First-principles data

B2CaO6Te (P2_1/c)
functional: r2SCAN
density: 3.83 g/cm³
energy above competing phases: 70 meV/atom
cohesive energy: 5.69 eV/atom

B12C2Tm (Imma)
functional: r2SCAN
density: 4.79 g/cm³
energy above competing phases: 42 meV/atom
states at Fermi level: 0.10 per eV per atom